Computed values

Aluminum-site gallium (Ga_Al) (8-fold site) in TiIr2RhAl4 (space group R-3m, No. 166) (site fraction 1/16) was studied in DFT (PBEsol) (remark: not the ground state; doubtful), where its substitution energy E_sub equals 0.42 eV. Within optB88-vdW, a (010) slab of IrPdSi2 (space group Pmc21, No. 26) (film thickness 18.2 Å) is found to have an average DOS within approximately ±0.2 eV of the Fermi level of 0.225 states/eV per atom. Within DFT (PBEsol), Sc2Zn (space group I4/mmm, No. 139) is found to have a θD^el of 379.7 K. IrSnSe (space group P21/c) was studied in HSE06 hybrid DFT, where its calculated minimum vertical band gap equals 1.368 eV and its hole eff. mass (directional harmonic avg.) equals 0.313 m_0. Within r2SCAN+rVV10, TiMo (space group Pmmn, No. 59) is found to have a mean atomic volume of 15.9 Å³/atom. A neutral copper antisite on the indium site (Cu_In) in NbCuIn2 (space group P4/mmm, No. 123) (vs. pure elements, 32 atoms/cell) was studied in DFT (PBEsol) (remark: doubtful), where its energy of formation equals 0.19 eV. Within r2SCAN meta-GGA, Sb substituting for Ge in SrMgIrGe2 (space group I-4m2) (1 in 10) is found to have an average DOS within approximately ±0.4 eV of the Fermi level of 0.504 states/eV per atom. Within r2SCAN+rVV10, the (010) surface of MgZnSe2 (space group Pna21) (8.2 Å film) is found to have a calculated minimum vertical band gap of 3.065 eV. A neutral La vacancy in La6In2NO (space group Fm-3m) (40-atom cell, from the pure elements) was studied in DFT (PBEsol) (remark: doubtful), where its energy of formation equals 2.38 eV. Sulfur-site selenium (Se_S) (site 3 of 5) in a sheet of Mo3S5Te (site fraction 1/15) was studied in r2SCAN+D3(BJ) (remark: doubtful), where its IP equals 5.45 eV. A neutral niobium vacancy (V_Nb) in half-Heusler NbCoGe (supercell of 48 atoms) was studied in r2SCAN+rVV10, where its total spin magnetic moment of the cell equals 1 μ_B and its maximum local spin moment equals 0.436 μ_B. Within r2SCAN meta-GGA, neutral boron at an interstitial site (B_i) in Mg5Pd4In4 (space group P-1, No. 2) (supercell of 26 atoms) is found to have an average DOS within approximately ±0.4 eV of the Fermi level of 0.303 states/eV per atom. Niobium-site aluminum (Al_Nb) in rock-salt niobium carbide (site fraction 1/27) was studied in r2SCAN meta-GGA, where its average DOS within approximately ±0.4 eV of the Fermi level equals 0.344 states/eV per atom. Within HSE06 hybrid DFT, silver-site mercury (Hg_Ag) (8-fold site) in Ag2CuAsO4 (space group P1, No. 1) (site fraction 1/10) (remark: doubtful) is found to have a calculated max. energy gap near EF of 1.073 eV. Within PET-MAD-S 1.6 (machine-learned potential), Au5Ag (space group Cmmm, No. 65) is found to have an enthalpy of formation of -0.02 eV per atom. Within r2SCAN+D3(BJ), the (100) surface of Y2CuSe (space group Cmcm) (7.7 Å film) is found to have an average DOS within approximately ±0.2 eV of the Fermi level of 0.844 states/eV per atom.